DFT results

1. amorphous AlOF, reaction Al* + 3 F* + CH4(g) → Al vacancy + AlF2(CH3)(g) + HF(g) at a top Al atom (originally bonded to 4 F and 2 O), in a rebuilt form of the surface, 1.39 nm² cell: ωB97M-V//r²SCAN+rVV10 (remark: r2SCAN+rVV10 missed its lab check on which materials etch; one site of one small amorphous model) overall reaction energy per atom removed 7.09 eV
2. MnCl2(10-14), reaction Mn* + 2 Cl* + 2 CH4(g) → Mn vacancy + Mn(CH3)2(g) + 2 HCl(g) at a top Mn atom (originally bonded to 5 Cl), 1.58 nm² cell: RPBE//r²SCAN+rVV10 (remark: r2SCAN+rVV10 missed its lab check on which materials etch) overall reaction energy per atom removed 5.34 eV
3. amorphous HfO2 with 6.7 F per nm², reaction Hf* + 4 F* + 4 HI(g) → Hf vacancy + HfI4(g) + 4 HF(g) at a top Hf atom (originally bonded to 5 F and 1 O), 1.19 nm² cell: HSE06-D3(BJ)//r²SCAN+rVV10 (remark: r2SCAN+rVV10 missed its lab check on which materials etch; one patch of a glass that a learned potential made; the surface is metastable, as it has a lower form) overall reaction energy per atom removed 4.80 eV
4. a-Al2O3 surface, F surface density 7.2 nm⁻², reaction Al* + 3 F* + HNMe2(g) → Al vacancy + AlF2(NMe2)(g) + HF(g) at a top Al atom (originally bonded to 2 O and 2 F), periodic surface cell, 1.11 nm² in area: rev-vdW-DF2//r²SCAN+rVV10 (remark: r2SCAN+rVV10 missed its lab check on which materials etch; one patch of a glass that a learned potential made; the surface is metastable, as it has a lower form) overall reaction energy per atom removed 3.60 eV
5. m-HfO2(-111) fluorinated to 18.3 F per nm², reaction Hf* + 4 F* + 2 Hacac(g) → Hf vacancy + HfF2(acac)2(g) + 2 HF(g) at a top Hf atom (originally bonded to already come out onto the surface, 6.3 Å from its site, and has 6 F), surface: rebuilt, cell area: 1.31 nm²: ωB97M-V//r²SCAN+rVV10 (remark: r2SCAN+rVV10 missed its lab check on which materials etch; the surface has many rebuilt forms, and lower ones may exist; the surface is metastable, as it has a lower form) overall reaction energy per atom removed 2.19 eV
6. NiF2(110) facet, reaction Ni* + 2 F* + SiCl4(g) → Ni vacancy + NiFCl(g) + SiFCl3(g) at a top Ni atom (originally bonded to 5 F), periodic surface cell, 1.20 nm² in area: r²SCAN+rVV10 (remark: this method missed its lab check on which materials etch) overall reaction energy per atom removed 4.53 eV
7. fluorinated bixbyite In2O3(111) with 3.4 F/nm², reaction In* + 3 F* + CH3OH(g) → In vacancy + InF2(OCH3)(g) + HF(g) at a top In atom (originally bonded to 3 O and 3 F), periodic surface cell, 1.78 nm² in area: RPBE//r²SCAN+rVV10 (remark: r2SCAN+rVV10 missed its lab check on which materials etch) overall reaction energy per atom removed 4.19 eV
8. MgCl2(10-14) facet, reaction Mg* + 2 Cl* + CH3CN(g) → Mg vacancy + MgCl2(CH3CN)(g) at a top Mg atom (originally bonded to 5 Cl), periodic surface cell, 1.56 nm² in area: HSE06-D3(BJ)//r²SCAN+rVV10 (remark: not checked against measurements) overall reaction energy per atom removed 2.38 eV
9. bulk ZrF4 in C2/c, etch reaction ZrF4(s) + Htfac(g) → ZrF3(tfac)(g) + HF(g) (tfac = trifluoroacetylacetonate): HSE06-D3(BJ)//r²SCAN+rVV10 (remark: only r2SCAN+rVV10 has a lab check's verdict) overall reaction energy per atom removed 2.16 eV
10. m-ZrO2(-111) fluorinated to 18.0 F per nm², reaction Zr* + 4 F* + SiBr4(g) → Zr vacancy + ZrF3Br(g) + SiFBr3(g) at a top Zr atom (originally bonded to already come out onto the surface, 6.4 Å from its site, and has 6 F), surface: rebuilt, cell area: 1.33 nm²: ωB97M-V//r²SCAN+rVV10 (remark: r2SCAN+rVV10 missed its lab check on which materials etch; the surface has many rebuilt forms, and lower ones may exist; the surface is metastable, as it has a lower form) overall reaction energy per atom removed 2.21 eV
11. fluorinated anatase TiO2(101) surface bearing 10.3 F per nm², reaction Ti* + 4 F* + 4 CH4(g) → Ti vacancy + Ti(CH3)4(g) + 4 HF(g) at a top Ti atom (originally bonded to 4 O and 2 F), periodic surface cell, 1.16 nm² in area: rev-vdW-DF2//r²SCAN+rVV10 (remark: r2SCAN+rVV10 missed its lab check on which materials etch) overall reaction energy per atom removed 12.09 eV
12. α-AlF3(01-12) at its fivefold site, reaction Al* + 3 F* + 2 H(Me2amd)(g) → Al vacancy + AlF(Me2amd)2(g) + 2 HF(g) (Me2amd = N,N'-dimethylacetamidinate) at a top Al atom (originally bonded to 5 F), 1.92 nm² cell: HSE06-D3(BJ)//r²SCAN+rVV10 (remark: r2SCAN+rVV10 missed its lab check on which materials etch) overall reaction energy per atom removed 5.30 eV
13. β-ZrF4(100) surface, reaction Zr* + 4 F* + 2 HNMe2(g) → Zr vacancy + ZrF2(NMe2)2(g) + 2 HF(g) at a top Zr atom (originally bonded to 6 F), periodic surface cell, 1.54 nm² in area: r²SCAN+rVV10 (remark: this method missed its lab check on which materials etch) overall reaction energy per atom removed 5.77 eV
14. fluorinated bixbyite Y2O3(111) with 3.1 F/nm², reaction Y* + 3 F* + Al(CH3)3(g) → Y vacancy + YF2(CH3)(g) + AlF(CH3)2(g) at a top Y atom (originally bonded to 3 O and 3 F), periodic surface cell, 1.94 nm² in area: r²SCAN+rVV10 (remark: this method missed its lab check on which materials etch) overall reaction energy per atom removed 9.30 eV
15. clean w-ZnO(10-10), reaction Zn* + 2 HCl(g) + NH3(g) → Zn vacancy holding 2 H + ZnCl2(NH3)(g) at a top Zn atom (originally bonded to 3 O), periodic surface cell, 1.34 nm² in area: rev-vdW-DF2//r²SCAN+rVV10 (remark: not checked against measurements) overall reaction energy per atom removed -2.06 eV
16. SrF2(111) facet, reaction Sr* + 2 F* + H2(g) → Sr vacancy + SrHF(g) + HF(g) at a top Sr atom (originally bonded to 7 F), periodic surface cell, 1.29 nm² in area: ωB97M-V//r²SCAN+rVV10 (remark: r2SCAN+rVV10 missed its lab check on which materials etch) overall reaction energy per atom removed 9.00 eV
17. MgF2(110) facet, reaction Mg* + 2 F* + pyridine(g) → Mg vacancy + MgF2(py)(g) (py = pyridine) at a top Mg atom (originally bonded to 5 F), periodic surface cell, 1.58 nm² in area: rev-vdW-DF2//r²SCAN+rVV10 (remark: not checked against measurements) overall reaction energy per atom removed 4.05 eV
18. solid NiCl2 in R-3m, etch reaction NiCl2(s) + 2 NMe3(g) → NiCl2(NMe3)2(g): ωB97M-V//r²SCAN+rVV10 (remark: only r2SCAN+rVV10 has a lab check's verdict) overall reaction energy per atom removed -0.09 eV
19. solid ZnF2 in P42/mnm, etch reaction ZnF2(s) + PMe3(g) → ZnF2(PMe3)(g): HSE06-D3(BJ)//r²SCAN+rVV10 (remark: only r2SCAN+rVV10 has a lab check's verdict) overall reaction energy per atom removed 1.51 eV
20. fluorinated β-phase Ga2O3(010) with 11.6 F per square nanometre, reaction Ga* + 3 F* + 3 C2H6(g) → Ga vacancy + Ga(C2H5)3(g) + 3 HF(g) at a top Ga atom (originally bonded to 3 F and 2 O), periodic surface cell, 1.37 nm² in area: RPBE//r²SCAN+rVV10 (remark: r2SCAN+rVV10 missed its lab check on which materials etch; the surface is metastable, as it has a lower form) overall reaction energy per atom removed 5.37 eV
21. solid LaF3 in P-3c1, etch reaction LaF3(s) + 2 pyridine(g) → LaF3(py)2(g) (py = pyridine): r²SCAN+rVV10 overall reaction energy per atom removed 2.60 eV
22. CuCl2(001) facet, reaction Cu* + 2 Cl* + PMe3(g) → Cu vacancy + CuCl2(PMe3)(g) at a top Cu atom (originally bonded to 4 Cl), periodic surface cell, 1.67 nm² in area: rev-vdW-DF2//r²SCAN+rVV10 (remark: not checked against measurements; a lower magnetic state may exist; its electronic state is in doubt) overall reaction energy per atom removed 1.11 eV
23. solid Ir in Fm-3m, etch reaction Ir(s) + 2 HCl(g) + 2 CO(g) → IrCl2(CO)2(g) + H2(g): r²SCAN+rVV10 (remark: a structure isn't fully relaxed) overall reaction energy per atom removed -0.45 eV
24. solid InF3 in R-3c, etch reaction InF3(s) + 2 CO(g) → InF3(CO)2(g): HSE06-D3(BJ)//r²SCAN+rVV10 (remark: only r2SCAN+rVV10 has a lab check's verdict) overall reaction energy per atom removed 2.42 eV